DFT results

Task: estimate the PET-MAD-S 1.6 (machine-learned potential) result for MgAu7Al2 in I4/mmm.
Answer: formation energy from the elements -0.3 eV per atom

Task: estimate the GGA-PBEsol result for SrPd2Si2 in I4/mmm.
Answer: formation energy from the elements -0.8 eV per atom

Q: What does HSE give for NiAuSn8Sb10 in Cmmm?
A: The formation energy from the elements is 0.1 eV per atom.

Q: What does r²SCAN give for TaW3Mo4Ru4Pt4 in Immm?
A: The formation energy from the elements is -0.2 eV per atom.

Task: estimate the SCAN result for Co3IrSb4P4 in P1 (remark: doubtful: it includes the strain energy of another functional's geometry).
Answer: formation energy from the elements -0.4 eV per atom

Q: What does HSE give for Fe4PdNi5 in Pmmm (remark: doubtful: it includes the strain energy of another functional's geometry)?
A: The formation energy from the elements is -0.2 eV per atom.

Task: estimate the LAK result for Cs2NiBrCl5 in I4mm.
Answer: formation energy from the elements -1.5 eV per atom

Q: What does GGA-PBEsol give for Cd4SnS3Te2 in R3m?
A: The formation energy from the elements is -0.4 eV per atom.

Task: estimate the PET-OMat-S+D3(BJ) (machine-learned potential) result for Na2ScSbSe2S2 in P2/m.
Answer: formation energy from the elements -1.2 eV per atom

Q: What does GGA-PBEsol give for Nb4N5 in I4/m?
A: The formation energy from the elements is -1.3 eV per atom.

Q: What does r²SCAN give for Fr2ZnCdSbAs in Cm?
A: The formation energy from the elements is -0.5 eV per atom.

Task: estimate the MACE-MPA-0 (machine-learned potential) result for LiAg3Bi4Zr2O8Se4 in C222.
Answer: formation energy from the elements -1.5 eV per atom

Q: What does vdW-DF2 give for AgCd2GaTe4 in Pm?
A: The formation energy from the elements is -0.3 eV per atom.

Q: What does MACE-MPA-0 (machine-learned potential) give for Co4Pt5Zn in P4/mmm?
A: The formation energy from the elements is -0.2 eV per atom.

Q: What does MACE-MPA-0 (machine-learned potential) give for Th4Cu3AgAs4O4 in I-42m?
A: The formation energy from the elements is -2.0 eV per atom.

Q: What does r2SCAN+rVV10 give for Sn4SbAs3S2Te8 in Cm (remark: doubtful: it includes the strain energy of another functional's geometry)?
A: The formation energy from the elements is -0.2 eV per atom.